Computed values

DFT-r2SCAN gives CaCoAuP in P4/nmm a log moment slope with log volume of 1.11 and a hydrostatic bulk modulus of 83.2 GPa.

DFT-r2SCAN predicts that InNi2La5 in I4/mcm, No. 140 has a log moment slope with log volume of 2.70 and a hydrostatic bulk modulus of 43.9 GPa.

DFT-r2SCAN gives Ir12RhCo3 in P4/mmm, No. 123 a log moment slope with log volume of 1.25 and a hydrostatic bulk modulus of 327 GPa.

DFT-r2SCAN predicts that MnAgOS in P4/nmm, No. 129 has a log moment slope with log volume of 0.18 and a hydrostatic bulk modulus of 73.3 GPa.

DFT-r2SCAN predicts that V3Zn4 in P21/m has a log moment slope with log volume of 2.91 and a hydrostatic bulk modulus of 114 GPa.

DFT-r2SCAN predicts that BiTi3Te in P21/m, No. 11 has a log moment slope with log volume of 2.81 and a hydrostatic bulk modulus of 54.1 GPa.

DFT-r2SCAN gives PtFeMo2 in P4/mmm, No. 123 a log moment slope with log volume of 2.85 and a hydrostatic bulk modulus of 239 GPa.

DFT-r2SCAN predicts that CoMn2Si in Pmmm, No. 47 has a log moment slope with log volume of 1.51 and a hydrostatic bulk modulus of 129 GPa.

DFT-r2SCAN gives BiSr3O6 in P21/c, No. 14 a log moment slope with log volume of 0.25 and a hydrostatic bulk modulus of 92.9 GPa.

DFT-r2SCAN gives Cu4Pd5Mn in P4/mmm, No. 123 a log moment slope with log volume of 0.34 and a hydrostatic bulk modulus of 165 GPa.

DFT-r2SCAN gives AuNiMn in Cmcm, No. 63 a log moment slope with log volume of 0.40 and a hydrostatic bulk modulus of 146 GPa.

DFT-r2SCAN gives Al2Fe9Ta in P4/mmm, No. 123 a log moment slope with log volume of 0.85 and a hydrostatic bulk modulus of 173 GPa.

DFT-r2SCAN gives Ni7Co3 in C2/m, No. 12 a log moment slope with log volume of 0.50 and a hydrostatic bulk modulus of 218 GPa.

DFT-r2SCAN predicts that Ta3Ti in Fm-3m, No. 225 has a log moment slope with log volume of 5.12 and a hydrostatic bulk modulus of 167 GPa.

DFT-r2SCAN predicts that Ti2AgSe4 in P2/m, No. 10 has a log moment slope with log volume of 0.90 and a hydrostatic bulk modulus of 52.4 GPa.

DFT-r2SCAN gives RuFe4Sc in F-43m, No. 216 a log moment slope with log volume of 0.55 and a hydrostatic bulk modulus of 173 GPa.

DFT-r2SCAN predicts that Ag6SiF12 in R-3, No. 148 has a log moment slope with log volume of -0.03 and a hydrostatic bulk modulus of 62.0 GPa.

DFT-r2SCAN predicts that TiZrCuS4 in Imma, No. 74 has a log moment slope with log volume of 2.53 and a hydrostatic bulk modulus of 93.5 GPa.

DFT-r2SCAN predicts that SrLa5Mg6 in Immm has a log moment slope with log volume of 14.3 and a hydrostatic bulk modulus of 30.9 GPa.

DFT-r2SCAN predicts that trirutile Ta2CuO6 has a log moment slope with log volume of 0.06 and a hydrostatic bulk modulus of 201 GPa.

DFT-r2SCAN predicts that Co3Fe5 in R-3m, No. 166 has a log moment slope with log volume of 0.37 and a hydrostatic bulk modulus of 205 GPa.

DFT-r2SCAN gives Zn4PdNi3 in R-3m, No. 166 a log moment slope with log volume of 14.1 and a hydrostatic bulk modulus of 163 GPa.

DFT-r2SCAN predicts that La12Co5Sn in Immm has a log moment slope with log volume of 2.41 and a hydrostatic bulk modulus of 43.3 GPa.

DFT-r2SCAN predicts that Al2NbZr3 in P-3m1, No. 164 has a log moment slope with log volume of 5.76 and a hydrostatic bulk modulus of 117 GPa.

DFT-r2SCAN gives FeCr3Zr2 in Amm2, No. 38 a log moment slope with log volume of 2.17 and a hydrostatic bulk modulus of 86.0 GPa.

DFT-r2SCAN predicts that PdNi4Nb in F-43m, No. 216 has a log moment slope with log volume of 3.57 and a hydrostatic bulk modulus of 231 GPa.

DFT-r2SCAN predicts that CaMg3Pd2 in P6/mmm has a log moment slope with log volume of 0.07 and a hydrostatic bulk modulus of 58.4 GPa.

DFT-r2SCAN gives Fe2NiAl in F-43m a log moment slope with log volume of 0.57 and a hydrostatic bulk modulus of 181 GPa.

DFT-r2SCAN predicts that CoNi2Se4 in C2/m, No. 12 has a log moment slope with log volume of 2.57 and a hydrostatic bulk modulus of 83.3 GPa.

DFT-r2SCAN predicts that InAu2Ti2 in P4/mbm, No. 127 has a log moment slope with log volume of 2.05 and a hydrostatic bulk modulus of 129 GPa.

DFT-r2SCAN gives NdFeSi2 in Cmcm (remark: 4f moments left out) a log moment slope with log volume of 1.46 and a hydrostatic bulk modulus of 104 GPa.

DFT-r2SCAN gives In2NiEu in Cmcm, No. 63 a log moment slope with log volume of -0.03 and a hydrostatic bulk modulus of 57.5 GPa.